Crystal & Case & Method & Remark & Core-level Hf 4f7/2 binding-energy shift (relative to Hf bonded to 4 N in gaseous Hf(NEtMe)4) [eV] & Initial-state part of the Hf 4f7/2 shift (relative to Hf bonded to 4 N in gaseous Hf(NEtMe)4) [eV] & Final-state (screening) part of the Hf 4f7/2 shift (relative to Hf bonded to 4 N in gaseous Hf(NEtMe)4) [eV] \\
\hline
hydroxylated m-HfO2(-111) with terminal and bridging OH coverages of 2.3 and 2.3 nm⁻² & Hf atom (in C6H17HfN2O; bonded to 2 N and O, and to 2 O of the surface) of the adsorbed product of the step O-Hf(NEtMe)3* + H2O → O-Hf(NEtMe)2(OH)* + HNEtMe (earlier: Hf(NEtMe)4 binds at O-H and loses NEtMe as HNEtMe), coverage 0.76 per nm² & r2SCAN ΔSCF on r2SCAN+rVV10 geometries & not checked against measurements; the product may have lower forms; less sure for a transition metal in a compound & 0.67 & 1.36 & -0.69 \\